PBEsol predicts that zinc-blende CdO has a lattice constant a of 5.048 Å, a mass density of 6.631 g/cm3, a mean nearest-neighbour distance of 2.186 Å and a min. internuclear distance of 2.186 Å. As measured, CdO (rock-salt, Fm-3m) has a density of 8.2 g/cm³. PBEsol predicts that a (110) film of SrCaPBr (about 9 Å thick (on the ordered crystal's own axes)) has a lattice constant a of 5.847 Å, a b of 6.123 Å, a mean nearest-neighbour distance of 2.924 Å and a vertical height h between the lowest and highest atoms of 6.258 Å. PBEsol predicts that YLaB<sub>4</sub>C<sub>4</sub> (P4/m) has a lattice constant a of 5.362 Å and a cell parameter along the c axis of 3.714 Å. r²SCAN gives intermetallic Ru<sub>5</sub>Ir (R32) a lattice constant a of 4.701 Å and a cell parameter along the c axis of 12.85 Å. PBE gives tetragonal PbTiO3 (P4mm) a lattice constant a of 3.842 Å, a cell parameter along the c axis of 4.760 Å, a mass density of 7.163 g/cm3, a mean nearest-neighbour distance of 1.993 Å and a mean nearest-neighbour distance of Ti of 1.747 Å. In the lab, it shows a = 3.896, c = 4.136 Å (tetragonal perovskite type) and a density of 7.9 g/cm³ (single crystal). PBEsol predicts that Si substituting for Al (site 3 of 3) in GaAl3O6 (R3) (1 in 12) has a lattice constant a of 4.851 Å, a cell parameter along the c axis of 13.16 Å, an average nearest-neighbor distance at the 6-coordinate dopant site of 1.828 Å and a change in cell volume per atom of 1.099 %. LDA gives Hf substituting for Zr (Hf<sub>Zr</sub>) in ZrTiN<sub>2</sub> (zirconium titanium nitride) (R-3m) (1 in 7) a lattice constant a of 3.085 Å, a cell parameter along the c axis of 15.03 Å, an average nearest-neighbor distance at the 6-coordinate dopant site of 2.202 Å and a change in cell volume per atom of -0.234 %. PBEsol predicts that Mg substituting for Ga (Mg<sub>Ga</sub>) in Al<sub>3</sub>GaN<sub>4</sub> (aluminum gallium nitride) (Pm-3m) (1 in 4) has a lattice constant a of 4.098 Å, an average nearest-neighbor distance at the 6-coordinate dopant site of 2.087 Å and a change in cell volume per atom of 0.238 %. PBEsol predicts that MgZnSe<sub>2</sub> (magnesium zinc selenide) (R3m) has a lattice constant a of 4.084 Å and a cell parameter along the c axis of 20.13 Å. PBE+D3(BJ) gives BiSb<sub>3</sub>Se<sub>3</sub>Te<sub>3</sub> (P1) a lattice constant a of 4.180 Å, a b of 7.226 Å and a cell parameter along the c axis of 10.12 Å. PBE gives an atomically thin sheet of GeBi<sub>2</sub>Te<sub>4</sub> (under +3% of biaxial strain in its plane) a lattice constant a of 4.467 Å and a vertical height h between the lowest and highest atoms of 11.02 Å. r²SCAN gives Th<sub>2</sub>SiGeO<sub>8</sub> (I-4m2) a lattice constant a of 7.210 Å and a cell parameter along the c axis of 6.437 Å. LDA gives Ge<sub>2</sub>SSe (R3m) a lattice constant a of 3.817 Å and a cell parameter along the c axis of 19.12 Å. r²SCAN predicts that Hf substituting for Ti (Hf<sub>Ti</sub>) in C54 TiGe<sub>2</sub> (25% Hf) has a lattice constant a of 5.078 Å, a b of 8.692 Å, a cell parameter along the c axis of 8.846 Å, an average nearest-neighbor distance at the 10-coordinate dopant site of 2.839 Å and a change in cell volume per atom of 2.754 %. PBEsol gives Sb substituting for As (Sb<sub>As</sub>) (site 2 of 6) in In<sub>2</sub>GaAs<sub>3</sub> (indium gallium arsenide) (P3m1) (1 in 18) a lattice constant a of 4.214 Å, a cell parameter along the c axis of 20.88 Å, an average nearest-neighbor distance at the 4-coordinate dopant site of 2.765 Å and a change in cell volume per atom of 1.331 %. PBE gives Y substituting for Hf (Y<sub>Hf</sub>) in HfZr<sub>4</sub>O<sub>10</sub> (hafnium zirconium oxide) (I4/m) (1 in 4) a lattice constant a of 8.109 Å, a cell parameter along the c axis of 5.126 Å, an average nearest-neighbor distance at the 8-coordinate dopant site of 2.316 Å and a change in cell volume per atom of 0.920 %.